[r2SCAN ΔSCF on r2SCAN+rVV10 geometries] hydroxylated hexagonal La2O3(0001), with 10.0 OH per nm², surface O atom (bonded to 2 La, and to Ta of the adsorbate; 0.2 Å above the adsorbate-free surface's top heavy atom) beside the adsorbed product of the step O-H* + TaCl5 → O-TaCl4* + HCl, coverage 0.83 per nm² (remark: its lab check passed, but had no case like this; one of several forms of this termination; the surface is metastable, as it has a lower form; the substrate's O line converged slowly; the product may have lower forms): O 1s initial-state shift vs. the substrate line = 3.21 eV
[r2SCAN ΔSCF on r2SCAN+rVV10 geometries] pristine (1̄11) facet of m-ZrO₂, O atom (bonded to C; one of 3 alike) of intact adsorbed dicobalt hexacarbonyl tert-butylacetylene, 0.75 nm⁻² coverage (remark: its lab check passed, but had no case like this; at best metastable, as a reacted form is lower): O 1s initial-state shift vs. the substrate line = 2.17 eV
[r2SCAN ΔSCF on r2SCAN+rVV10 geometries] aminated (001) surface of monoclinic HfO₂ with 3.8 bridging NH₂ and 3.8 bridging OH groups per nm², O atom (bonded to H and O; accepting an H bond from N, donating an H bond to O) of intact adsorbed H2O2, 0.95 nm⁻² coverage (remark: its lab check passed, but had no case like this; the surface is metastable, as it has a lower form): O 1s initial-state shift vs. the substrate line = 2.28 eV
[r2SCAN ΔSCF on r2SCAN+rVV10 geometries] α-cristobalite SiO₂(101) with 4.9 Q³ silanols/nm², O atom (in C2H6ClO3Si; bonded to O and C; accepting an H bond from O) of the adsorbed product of the step O-SiMe2Cl* + O3 → O-SiMeCl(OOOMe)* (earlier: SiMe2Cl2 binds at O-H and loses Cl as HCl), 0.61 nm⁻² coverage (remark: its lab check passed, but had no case like this; the product may have lower forms): O 1s initial-state shift vs. the substrate line = 2.34 eV